Simulation summary

When the etch step (*Ge)(*GeH)Ge(OH)2 + H2O(g) + H2O(g) → (*GeH)Ge(OH)3 + *GeH + H2O(g) (H2O breaking the Ge-Ge back bond, with a second H2O as the proton's relay; once the site has reacted with 1 H2O) on Ge(110) with a single hydrogen atom chemisorbed on each first-layer germanium atom (1.36 nm² cell) is calculated with r2SCAN+rVV10, the length of the new Ge-O bond in the product is 1.78 Å and the length of the new Ge-H bond in the product is 1.53 Å.